Calculated properties

1. L10 PtCo (P4/mmm), -1.2% [110] uniaxial strain: BEEF-vdW lowest optical phonon at the zone centre (negative if imaginary) 143.7 cm⁻¹
2. intermetallic RuNiCuGa (F-43m): vdW-DF2 lowest optical phonon at the zone centre (negative if imaginary) 144.9 cm⁻¹
3. tetragonal InGaAl2P4 (P-42m), +0.8% uniaxial deformation along [001]: TM energy relative to the unstrained cell 0.285 meV/atom, uniaxial stress, positive in tension 0.546 GPa
4. Ba2Ag5BiSe2S4 (C2/m): HSE (remark: doubtful: it includes the strain energy of another functional's geometry) energy of mixing from Ba2Ag5BiS6 and Ba2Ag5BiSe6 in the C2/m structure 2.082 meV/atom
5. B$_{2}$GaAl$_{2}$N$_{5}$ (I-4m2): PET-OMAD-S+D3(BJ) (machine-learned potential) volume 8.5 Å³ per atom
6. intermetallic MnAu$_{5}$ (P-62m): HSE lowest optical phonon at the zone centre (negative if imaginary) 54.13 cm⁻¹
7. Sr$_{6}$ZrO$_{8}$ (strontium zirconium oxide) (Fm-3m), +1.5% [111] uniaxial strain: r²SCAN calculated band gap 4.27 eV
8. scheelite LuNbO4 (I41/a): GGA-PBEsol (remark: without LO-TO splitting) highest zone-center phonon frequency 783 cm⁻¹